Relaxed structures from a DFT study of As on O's site at the perfect basal screw dislocation in ZnO (P63mc)

They can include metastable forms and reference structures, such as a clean host or a free molecule. Learned potentials proposed many of the starting structures, and made any amorphous part.

The defect in the dipole's cell (AsO287Zn288, charge -1), relaxed in r2SCAN:
576
Lattice="16.8602 -15.5683 1.6174 16.7856 15.5684 -1.618 0 0 12.941" pbc="T T T"
O 23.575 7.444 -0.691
Zn 10.486 8.063 -0.626
O 12.355 7.458 -0.454
Zn 21.724 8.091 -0.494
O 21.716 10.076 -0.47
O 21.7 4.923 -0.409
Zn 12.357 5.489 -0.397
O 17.954 7.493 -0.394
Zn 16.085 8.111 -0.378
O 16.086 10.085 -0.365
Zn 12.344 10.7 -0.449
Zn 17.954 10.707 -0.372
O 16.093 4.889 -0.312
Zn 17.96 5.517 -0.324
O 17.956 12.68 -0.283
Zn 16.082 13.3 -0.257
O 12.334 2.271 -0.195
O 17.952 2.3 -0.178
Zn 16.087 2.916 -0.153
Zn 21.689 2.943 -0.249
O 16.139 -0.296 0.096
O 21.75 -0.272 0.137
Zn 18.01 0.329 0.052
Zn 12.376 0.31 0.178
O 3.945 2.28 0.218
Zn 16.142 -2.27 0.268
Zn 21.783 -2.248 0.346
Zn 23.605 0.412 0.324
Zn 30.161 2.935 0.26
O 12.385 -2.911 0.366
O 10.535 -0.313 0.406
O 26.407 2.33 0.461
Zn 7.715 2.854 0.463
O 23.599 -2.959 0.621
Zn 10.529 -2.279 0.574
O 7.715 4.83 0.592
Zn 26.401 5.486 0.632
O 10.53 -5.505 0.67
Zn 23.613 -4.924 0.666
Zn 24.516 8.08 0.923
O 27.358 -5.54 1.003
Zn 6.794 -4.868 0.96
O 6.786 -2.887 1.008
O 24.555 4.897 1.023
Zn 9.549 5.461 1.017
O 9.546 7.434 0.993
Zn 27.34 -2.257 1.118
Zn 24.593 2.917 1.134
O 20.76 7.505 1.123
Zn 20.769 10.696 1.145
Zn 4.924 -2.281 1.229
O 13.293 4.873 1.224
Zn 20.761 5.529 1.206
O 15.149 7.486 1.239
Zn 13.279 8.105 1.164
Zn 18.892 8.114 1.224
O 13.283 10.076 1.173
O 18.897 10.09 1.244
O 29.209 -2.901 1.297
Zn 6.786 0.341 1.291
O 9.488 2.235 1.253
O 18.891 4.909 1.301
Zn 15.153 5.513 1.302
Zn 15.145 10.707 1.254
Zn 18.898 13.294 1.335
O 4.946 -0.307 1.446
O 20.723 2.313 1.363
Zn 13.276 2.906 1.425
Zn 18.87 2.935 1.447
O 15.143 12.679 1.359
O 27.411 -0.307 1.494
Zn 1.211 0.325 1.535
O 15.141 2.289 1.461
O 32.999 -0.301 1.58
Zn 29.253 0.326 1.559
O 18.907 -0.294 1.693
Zn 15.181 0.319 1.701
Zn 20.76 0.356 1.703
O 15.242 -13.261 1.789
Zn 18.949 -12.649 1.771
O 13.323 -0.312 1.796
Zn 4.886 2.909 1.837
O 18.956 -10.677 1.925
Zn 15.228 -10.049 1.939
O 15.194 -2.895 1.883
Zn 18.943 -2.266 1.878
O 29.22 2.296 1.87
O 13.363 -10.662 2.043
Zn 20.822 -10.06 2.007
O 15.213 -8.074 2
Zn 18.954 -7.454 2.002
O 18.95 -5.482 1.981
Zn 15.206 -4.869 1.988
O 20.804 -2.886 1.956
Zn 13.326 -2.283 1.979
O 24.617 -0.283 1.965
Zn 9.549 0.321 2.014
O 20.815 -8.091 2.1
Zn 13.34 -7.468 2.09
O 13.34 -5.491 2.093
Zn 20.822 -4.858 2.059
O 6.715 2.24 2.056
Zn 27.364 2.91 2.081
O 9.571 -2.9 2.194
Zn 24.559 -2.245 2.207
Zn 6.766 5.469 2.215
O 9.592 -8.096 2.275
Zn 24.558 -7.494 2.307
O 24.566 -5.523 2.283
Zn 9.587 -4.88 2.285
O 27.351 4.886 2.26
O 23.567 7.486 2.548
O 7.732 -5.501 2.576
Zn 26.407 -4.855 2.599
Zn 7.743 -2.261 2.631
O 10.504 4.845 2.632
Zn 23.576 5.505 2.617
Zn 10.476 8.103 2.605
O 26.384 -2.884 2.741
O 23.518 2.282 2.736
Zn 21.71 8.112 2.74
O 3.979 -2.894 2.843
O 21.704 4.917 2.824
Zn 12.352 5.504 2.838
O 12.342 7.476 2.781
O 17.951 7.501 2.842
O 21.713 10.091 2.765
Zn 12.336 10.705 2.79
Zn 30.129 -2.263 2.921
O 7.795 -0.288 2.867
Zn 10.48 2.886 2.873
O 16.085 4.894 2.923
Zn 17.948 5.527 2.913
Zn 16.08 8.115 2.857
O 16.087 10.088 2.871
Zn 17.955 10.707 2.862
O 12.334 2.271 3.04
Zn 21.688 2.943 2.964
O 17.954 12.681 2.95
Zn 16.082 13.302 2.976
O 2.145 -0.304 3.149
Zn 4.004 0.328 3.073
Zn 26.309 0.291 3.094
O 17.928 2.304 3.06
Zn 16.064 2.923 3.084
O 30.167 -0.301 3.192
Zn 32.023 0.323 3.18
O 16.095 -0.302 3.331
O 21.689 -0.296 3.328
Zn 17.95 0.335 3.288
O 18.025 -13.276 3.393
Zn 16.163 -12.645 3.412
Zn 12.376 0.31 3.41
Zn 23.52 0.374 3.435
Zn 18.025 -10.051 3.545
O 17.99 -2.892 3.491
Zn 16.124 -2.274 3.504
O 3.947 2.278 3.453
Zn 30.143 2.917 3.492
O 16.159 -10.672 3.56
O 21.759 -10.689 3.623
O 18.014 -8.079 3.618
Zn 16.146 -7.459 3.62
O 16.141 -5.485 3.61
Zn 18.011 -4.864 3.597
O 12.387 -2.909 3.599
Zn 21.736 -2.271 3.582
O 10.535 -0.313 3.639
O 26.318 2.256 3.644
Zn 12.418 -10.057 3.661
O 12.399 -8.079 3.71
Zn 21.762 -7.469 3.713
O 21.755 -5.496 3.679
Zn 12.395 -4.884 3.709
Zn 7.718 2.852 3.697
O 23.586 -2.888 3.823
Zn 10.53 -2.279 3.806
O 7.72 4.826 3.823
O 23.612 -8.125 3.921
Zn 10.53 -7.475 3.894
O 10.531 -5.494 3.909
Zn 23.616 -4.855 3.887
Zn 26.378 5.488 3.866
O 27.338 -5.493 4.224
Zn 6.794 -4.865 4.192
O 6.788 -2.883 4.242
O 24.529 4.875 4.234
Zn 9.549 5.475 4.247
O 9.543 7.449 4.22
Zn 24.516 8.102 4.165
Zn 24.534 2.894 4.315
Zn 27.327 -2.233 4.376
Zn 20.753 5.534 4.434
O 20.757 7.508 4.355
Zn 13.276 8.111 4.399
O 13.282 10.082 4.405
Zn 20.768 10.703 4.383
O 29.188 -2.894 4.536
Zn 4.925 -2.281 4.462
Zn 6.792 0.34 4.526
O 9.489 2.229 4.488
O 13.29 4.878 4.456
O 18.886 4.912 4.531
Zn 15.15 5.517 4.541
O 15.146 7.49 4.475
Zn 18.89 8.118 4.461
O 18.898 10.093 4.479
Zn 15.145 10.709 4.49
O 20.718 2.315 4.576
O 15.143 12.681 4.591
Zn 18.899 13.297 4.567
O 4.951 -0.307 4.68
O 27.321 -0.289 4.733
O 15.134 2.292 4.703
Zn 13.27 2.912 4.661
Zn 18.86 2.94 4.674
O 32.973 -0.298 4.792
Zn 1.189 0.322 4.76
Zn 29.166 0.321 4.791
O 18.86 -0.301 4.913
Zn 15.164 0.322 4.946
Zn 20.701 0.357 4.892
O 15.222 -13.273 5.023
Zn 18.952 -12.65 5.012
O 13.31 -0.312 5.035
O 24.594 -0.278 5.001
O 15.187 -2.899 5.123
Zn 18.92 -2.272 5.114
O 29.173 2.295 5.09
Zn 4.887 2.905 5.071
O 18.956 -10.678 5.163
Zn 15.219 -10.055 5.177
Zn 20.822 -10.059 5.239
O 15.208 -8.08 5.237
Zn 18.95 -7.461 5.237
O 18.942 -5.489 5.216
Zn 15.201 -4.872 5.226
O 20.777 -2.903 5.191
Zn 13.32 -2.282 5.217
O 13.358 -10.678 5.279
O 20.813 -8.089 5.328
Zn 13.337 -7.471 5.331
O 13.336 -5.495 5.331
Zn 20.816 -4.873 5.298
Zn 9.553 0.317 5.251
O 6.717 2.239 5.29
Zn 27.298 2.859 5.272
O 9.574 -2.89 5.431
Zn 24.535 -2.221 5.442
Zn 6.766 5.459 5.442
O 9.584 -8.097 5.51
Zn 24.553 -7.476 5.534
O 24.557 -5.505 5.499
Zn 9.589 -4.868 5.522
O 27.328 4.847 5.475
O 7.733 -5.485 5.814
Zn 26.393 -4.836 5.841
Zn 23.569 5.502 5.842
O 23.565 7.484 5.777
Zn 10.478 8.106 5.834
Zn 7.741 -2.26 5.868
O 23.493 2.311 5.922
O 10.505 4.841 5.859
O 26.365 -2.862 5.99
O 12.343 7.474 6.015
Zn 21.708 8.112 5.974
O 21.712 10.091 6.001
Zn 12.339 10.711 6.026
O 3.981 -2.889 6.078
O 7.797 -0.286 6.105
Zn 10.481 2.882 6.105
O 21.694 4.924 6.052
Zn 12.351 5.503 6.074
O 17.953 7.5 6.079
Zn 16.082 8.115 6.093
O 16.09 10.088 6.104
Zn 17.957 10.708 6.099
Zn 30.13 -2.259 6.153
Zn 21.659 2.955 6.19
O 16.087 4.894 6.157
Zn 17.951 5.527 6.152
O 17.961 12.682 6.183
Zn 16.087 13.301 6.207
Zn 4.005 0.328 6.302
O 12.336 2.271 6.279
O 17.933 2.304 6.295
Zn 16.068 2.923 6.321
O 2.145 -0.301 6.367
O 30.153 -0.294 6.391
Zn 26.206 0.258 6.411
Zn 32.013 0.324 6.401
Zn 23.424 0.377 6.434
O 21.614 -0.312 6.501
Zn 17.941 0.335 6.529
O 18.015 -13.279 6.625
Zn 16.152 -12.651 6.641
O 16.086 -0.303 6.568
O 17.981 -2.895 6.732
Zn 16.117 -2.274 6.742
Zn 12.38 0.31 6.656
O 3.945 2.279 6.688
Zn 30.122 2.918 6.701
O 16.156 -10.678 6.794
Zn 18.02 -10.055 6.78
O 16.137 -5.487 6.846
Zn 18.007 -4.867 6.833
O 12.387 -2.907 6.841
Zn 21.727 -2.279 6.81
O 21.758 -10.694 6.854
Zn 12.392 -10.076 6.889
O 12.391 -8.094 6.943
O 18.011 -8.082 6.855
Zn 16.144 -7.461 6.855
Zn 21.759 -7.479 6.947
O 21.749 -5.508 6.917
Zn 12.395 -4.88 6.946
O 10.538 -0.312 6.88
O 26.306 2.246 6.875
Zn 7.716 2.85 6.932
O 23.569 -2.909 7.033
Zn 10.53 -2.277 7.047
O 23.609 -8.136 7.141
Zn 10.528 -7.471 7.127
O 10.531 -5.492 7.144
Zn 23.612 -4.863 7.118
O 7.715 4.826 7.059
Zn 26.376 5.492 7.081
O 27.344 -5.491 7.444
Zn 6.792 -4.862 7.434
O 24.529 4.888 7.45
O 9.551 7.426 7.444
Zn 24.509 8.084 7.406
O 6.787 -2.881 7.48
Zn 24.533 2.904 7.506
Zn 9.552 5.455 7.478
Zn 27.337 -2.234 7.626
O 20.759 7.51 7.591
Zn 13.282 8.103 7.631
O 13.29 10.072 7.632
Zn 20.769 10.698 7.623
Zn 4.924 -2.28 7.7
O 9.489 2.233 7.724
O 13.294 4.873 7.688
Zn 20.759 5.536 7.674
O 15.152 7.484 7.71
Zn 18.892 8.117 7.7
O 18.897 10.092 7.717
Zn 15.149 10.709 7.725
O 29.199 -2.887 7.771
Zn 6.789 0.34 7.762
O 20.726 2.313 7.811
O 18.891 4.908 7.766
Zn 15.156 5.511 7.779
O 15.16 12.678 7.825
Zn 18.898 13.297 7.804
O 4.947 -0.305 7.915
O 24.524 -0.312 7.906
O 15.146 2.29 7.944
Zn 13.28 2.906 7.898
Zn 18.866 2.936 7.913
O 27.36 -0.277 7.998
O 32.995 -0.297 7.994
Zn 1.207 0.326 7.984
Zn 29.217 0.331 8.02
O 18.856 -0.303 8.145
Zn 20.697 0.351 8.111
Zn 18.949 -12.653 8.241
Zn 15.185 0.32 8.2
O 15.205 -13.272 8.251
Zn 18.924 -2.272 8.348
O 13.325 -0.311 8.278
O 29.183 2.304 8.32
Zn 4.886 2.906 8.306
O 18.953 -10.682 8.397
Zn 15.211 -10.055 8.406
O 15.193 -2.896 8.369
O 20.777 -2.905 8.427
O 13.35 -10.677 8.505
Zn 20.82 -10.07 8.471
O 15.206 -8.08 8.472
Zn 18.95 -7.46 8.471
O 18.938 -5.489 8.452
Zn 15.203 -4.87 8.465
Zn 20.813 -4.872 8.533
Zn 13.325 -2.282 8.458
Zn 9.55 0.32 8.487
O 6.716 2.24 8.527
Zn 27.31 2.903 8.472
O 20.809 -8.103 8.559
Zn 13.334 -7.472 8.558
O 13.337 -5.496 8.565
Zn 24.552 -2.189 8.648
O 9.583 -8.094 8.738
O 24.573 -5.554 8.704
O 9.571 -2.897 8.668
O 27.331 4.881 8.694
Zn 6.767 5.461 8.681
Zn 24.56 -7.517 8.753
Zn 9.585 -4.877 8.761
O 23.571 7.448 9.018
O 7.73 -5.498 9.05
Zn 26.391 -4.846 9.067
Zn 7.742 -2.26 9.105
O 23.523 2.387 9.123
O 10.505 4.842 9.1
Zn 23.592 5.451 9.098
Zn 10.485 8.069 9.057
O 26.37 -2.884 9.211
O 12.353 7.461 9.249
Zn 21.721 8.096 9.212
O 21.715 10.079 9.236
O 3.98 -2.892 9.315
O 7.795 -0.287 9.341
Zn 10.481 2.883 9.342
O 21.695 4.926 9.29
Zn 12.358 5.491 9.309
O 17.956 7.493 9.315
Zn 16.086 8.111 9.329
O 16.089 10.084 9.341
Zn 12.343 10.695 9.252
Zn 17.955 10.71 9.336
Zn 30.143 -2.255 9.395
Zn 23.487 0.436 9.409
Zn 21.671 2.955 9.429
O 16.095 4.887 9.393
Zn 17.961 5.519 9.392
O 17.96 12.683 9.421
Zn 16.086 13.304 9.447
Zn 4.003 0.33 9.539
O 12.335 2.27 9.513
O 17.956 2.298 9.54
O 2.141 -0.299 9.604
O 30.245 -0.29 9.587
Zn 32.089 0.341 9.618
Zn 16.091 2.915 9.56
O 21.668 -0.3 9.681
Zn 26.554 0.335 9.713
O 16.132 -0.297 9.815
Zn 18.003 0.328 9.799
O 18.013 -13.277 9.857
Zn 16.15 -12.642 9.86
Zn 12.379 0.309 9.89
O 3.944 2.28 9.923
Zn 30.135 2.938 9.925
O 16.156 -10.672 10.022
Zn 18.021 -10.051 10.013
O 18.003 -2.884 9.983
Zn 16.135 -2.27 9.982
Zn 21.775 -2.264 10.02
O 21.758 -10.692 10.092
Zn 12.398 -10.061 10.119
O 18.016 -8.079 10.093
Zn 16.148 -7.457 10.087
O 16.146 -5.483 10.082
O 21.725 -5.539 10.149
Zn 18.016 -4.857 10.073
O 12.385 -2.911 10.075
O 10.537 -0.313 10.115
O 26.407 2.326 10.124
O 12.394 -8.082 10.177
Zn 21.749 -7.505 10.181
Zn 12.391 -4.887 10.18
O 23.567 -3.018 10.193
Zn 7.716 2.854 10.169
Zn 23.601 -4.957 10.31
Zn 10.529 -2.279 10.282
O 7.716 4.83 10.298
Zn 26.364 5.445 10.327
O 23.614 -8.131 10.382
Zn 10.521 -7.488 10.367
O 10.529 -5.504 10.38
Zn 24.515 8.075 10.637
O 27.354 -5.532 10.659
Zn 6.793 -4.866 10.669
O 6.785 -2.885 10.715
O 24.533 4.798 10.709
Zn 9.55 5.464 10.717
O 9.549 7.44 10.687
Zn 24.534 2.761 10.821
O 20.761 7.506 10.828
Zn 4.923 -2.281 10.936
Zn 27.339 -2.231 10.864
O 13.296 4.869 10.926
Zn 20.766 5.531 10.915
O 15.153 7.481 10.945
Zn 13.282 8.098 10.869
Zn 18.895 8.116 10.933
O 13.284 10.067 10.874
Zn 20.771 10.692 10.856
O 29.222 -2.918 10.997
Zn 6.786 0.341 10.997
O 9.488 2.233 10.958
O 18.901 4.894 11.005
Zn 15.158 5.508 11.011
O 18.897 10.091 10.951
Zn 15.144 10.707 10.958
Zn 18.899 13.294 11.043
O 20.774 2.297 11.059
Zn 13.281 2.903 11.131
O 15.154 12.677 11.062
O 4.944 -0.306 11.152
Zn 1.212 0.326 11.229
O 15.146 2.288 11.173
Zn 18.912 2.915 11.153
As 24.736 -0.257 11.294
O 27.679 -0.329 11.251
O 32.995 -0.292 11.252
Zn 29.439 0.373 11.264
O 18.986 -0.279 11.396
Zn 15.187 0.319 11.425
Zn 20.896 0.329 11.386
O 15.221 -13.259 11.484
Zn 18.946 -12.653 11.474
O 13.328 -0.312 11.509
Zn 4.885 2.908 11.543
O 18.952 -10.682 11.631
Zn 15.221 -10.049 11.64
O 15.194 -2.894 11.599
Zn 18.97 -2.253 11.584
O 29.242 2.332 11.575
O 13.357 -10.662 11.734
Zn 20.819 -10.072 11.712
O 15.212 -8.074 11.706
Zn 18.956 -7.451 11.707
O 18.957 -5.478 11.688
Zn 15.205 -4.868 11.698
O 20.834 -2.875 11.667
Zn 13.326 -2.284 11.69
Zn 9.548 0.32 11.721
O 20.811 -8.105 11.806
Zn 13.34 -7.469 11.792
O 13.341 -5.492 11.799
Zn 20.832 -4.851 11.764
O 6.715 2.24 11.762
Zn 27.361 2.921 11.75
O 9.57 -2.899 11.901
Zn 24.559 -2.514 11.893
O 27.351 4.895 11.95
Zn 6.766 5.468 11.92
O 9.581 -8.125 11.977
Zn 24.554 -7.501 12
O 24.556 -5.523 11.966
Zn 9.585 -4.878 11.994
O 7.731 -5.506 12.284
Zn 26.437 -4.946 12.305
Zn 7.741 -2.261 12.339
O 10.503 4.845 12.335
Zn 23.595 5.443 12.317
O 26.44 -3.001 12.459
O 23.529 2.365 12.536
O 3.98 -2.897 12.55
Zn 30.133 -2.258 12.617
O 7.793 -0.287 12.574
Zn 10.479 2.885 12.576
O 2.141 -0.301 12.849
Zn 4.002 0.33 12.777
Zn 26.535 0.384 12.818
O 30.261 -0.303 12.922
Zn 32.1 0.338 12.895
O 18.018 -13.276 13.094
Zn 16.155 -12.64 13.101
Zn 18.024 -10.048 13.248
O 18.011 -2.882 13.196
O 16.158 -10.668 13.259
O 21.76 -10.69 13.33
O 18.018 -8.076 13.325
Zn 16.15 -7.455 13.323
O 16.15 -5.481 13.315
Zn 18.019 -4.855 13.301
Zn 12.419 -10.059 13.359
O 12.401 -8.079 13.412
Zn 21.755 -7.484 13.417
O 21.745 -5.513 13.386
Zn 12.392 -4.887 13.414
O 23.616 -8.123 13.626
Zn 10.527 -7.49 13.59
